Simulation summary

## hexagonal Ni2Fe (P-62m), Au-on-Fe substitution (Au_Fe) (site 1 of 2), 1 in 9
HISS results
remark: doubtful: the cell isn't fully relaxed
N(E) within ~0.4 eV of EF: 0.277 states/eV per atom
DOS spin polarization near EF: -17.49 %
total spin moment per cell: 41.53 μB
largest on-site spin moment: 3.427 μB